Simulation summary

- KAg2MnCl8 (space group P-1, No. 2): r²SCAN+U+rVV10 field gradient Vzz (K) 1.86 ×10²¹ V/m², field gradient's asymmetry (K) 0.86, quadrupole coupling size (K) 2.71 MHz, highest NQR line (K) 1.51 MHz, field gradient Vzz (Ag) 1.36 ×10²¹ V/m², field gradient's asymmetry (Ag) 0.77